- Pb₃Ra₂O₈ [C2/m, No. 12]: DFT (r2SCAN) electron DOS mass mde 0.35 m_0, effective DOS Nc (T = 300 K) 5.3e+18 per cm³, energy distance from the lowest conduction band to the next 2.47 eV, mh 3.0 m_0, hole density-of-states effective mass 5.0 m_0, VB effective density of states at 300 K 2.8e+20 per cm³
- TaSc₅ [Amm2, No. 38]: DFT (r2SCAN) n(Sc 3d) per atom summed over filled states 1.9, band center ε_3d − EF of occupied Sc states -0.99 eV, n(Ta 5d) per atom summed over filled states 4.1, band center ε_5d − EF of occupied Ta states -1.24 eV
- BiYK₂Te₄ [P2/m, No. 10]: r2SCAN+rVV10 shear elastic modulus 18.9 GPa, modulus of elasticity 47.1 GPa, ν 0.25, ρ_calc 5.15 g cm⁻³, hydrostatic bulk modulus 30.8 GPa, elastic anisotropy index Aᵁ 1.2
- GaInV₆ [Pm-3, No. 200]: DFT (r2SCAN) shear elastic modulus 61.1 GPa, modulus of elasticity 157 GPa, ν 0.28, ρ_calc 6.79 g cm⁻³, hydrostatic bulk modulus 121 GPa, elastic anisotropy index Aᵁ 0.07